DFT results

Within HSE12, tetragonal CaCuZnGe2 (#119) is found to have a C33 of 150.9 GPa, a C44 of 54.79 GPa, a Poisson's ratio (Hill) of 0.228, a longitudinal wave velocity of the polycrystalline aggregate of 4.949 km/s, a S-wave velocity of the polycrystalline material of 2.937 km/s and a Debye temperature from elastic wave velocities of 367.3 K. tetragonal Zr4AuIn3 (#123) was studied in r²SCAN, where its C33 equals 153.5 GPa, its C44 equals 81.46 GPa, its Poisson's ratio (Hill) equals 0.295, its longitudinal wave velocity of the polycrystalline aggregate equals 4.458 km/s, its S-wave velocity of the polycrystalline material equals 2.406 km/s and its Debye temperature from elastic wave velocities equals 288.4 K.